K2CoMnSe4 [C222] | r2SCAN meta-GGA | formation energy: -0.84 eV/atom
BiRhTe3 [Pnma] | DFT (PBE) | magnetic moment: 0.00 μB/atom
K2MnO3 [P-1] | r2SCAN+U | largest atomic moment: 2.64 μB | magnetisation: 0.00 T | lead of parallel spins over the best other order: -64.6 meV per magnetic atom
Ni2Mn3O8 [C2/m] | r2SCAN+U | formation energy: -1.65 eV/atom